DFT results

## Ba2CuP2 (No. 36)
r²SCAN results
formation energy: -0.91 eV atom⁻¹

## LaLiIn5 (No. 123)
SevenNet-0 (machine-learned potential) results
formation energy: -0.37 eV atom⁻¹

## Mg2LuSbO6 (R3)
BEEF-vdW results
formation energy: -2.58 eV atom⁻¹

## Sr2AgBi (No. 225)
PBEsol results
formation energy: -0.64 eV atom⁻¹

## LaGe (No. 216)
r²SCAN results
formation energy: -0.13 eV atom⁻¹

## AgGaO2 (No. 156)
RPA@r²SCAN results
formation energy: -1.38 eV atom⁻¹

## Ag8Zr (No. 139)
HSE06 results
formation energy: 0.08 eV atom⁻¹

## Mn5Co (No. 38)
r²SCAN+rVV10 results
remark: doubtful: it includes the strain energy of another functional's geometry
formation energy: 0.43 eV atom⁻¹

## KLuO2 (P63/mmc)
PBEsol results
formation energy: -2.82 eV atom⁻¹

## Ta2Ag3 (I4/mmm)
r²SCAN results
formation energy: 0.34 eV atom⁻¹

## TiCrN (No. 129)
AM05 results
remark: doubtful: it includes the strain energy of another functional's geometry
formation energy: -1.33 eV atom⁻¹

## Ta2RuCo3Ni2 (Cmmm)
MACE-MPA-0 (machine-learned potential) results
formation energy: -0.28 eV atom⁻¹

## Nb2AgCo3 (R-3m)
RPA@r²SCAN results
formation energy: 0.21 eV atom⁻¹

## In7N3P3As (Imm2)
r²SCAN results
formation energy: -0.13 eV atom⁻¹

## TiRhPtZn (No. 119)
OFR2 results
remark: doubtful: it includes the strain energy of another functional's geometry
formation energy: -0.77 eV atom⁻¹

## TiWRu3Al3 (No. 25)
PBEsol results
formation energy: -0.28 eV atom⁻¹

## SnW3S3Se5 (P3m1)
MACE-MPA-0 (machine-learned potential) results
remark: doubtful: it includes the strain energy of another functional's geometry
formation energy: -0.42 eV atom⁻¹

## Cd4MgO5 (No. 87)
PBEsol results
formation energy: -1.39 eV atom⁻¹

## Au3CoSn3 (No. 148)
r²SCAN results
formation energy: 0.11 eV atom⁻¹

## HfTiSi (No. 129)
r²SCAN+rVV10 results
remark: doubtful: it includes the strain energy of another functional's geometry
formation energy: -0.44 eV atom⁻¹

## VMo3Au2 (No. 1)
r²SCAN results
formation energy: 0.12 eV atom⁻¹

## KTiTe2 (No. 160)
PBEsol results
formation energy: -0.83 eV atom⁻¹

## Ti2Cu2WRu3 (No. 99)
HSE06 results
formation energy: -0.13 eV atom⁻¹

## C18H14O2Se2 (No. 2)
rVV10 results
formation energy: -0.08 eV atom⁻¹